DFT results

r2SCAN + T-matrix gives a Cd-for-Si substitution (CdSi) in 3C-SiC (space group F-43m) (charge state -2) (remark: not checked against measurements; the defect's scattering is probably a little low; a weak resonance can come from the cell's size) a resonant frequency of phonon–defect scattering of 4.1 THz.

r2SCAN + T-matrix predicts that the O vacancy in monoclinic Ga2O3 (uncharged defect on a 4-coordinated O site) (remark: not checked against measurements; a lower structure may have been missed; this charge state may not be the stable one) has a resonant frequency of phonon–defect scattering of 2.2 THz.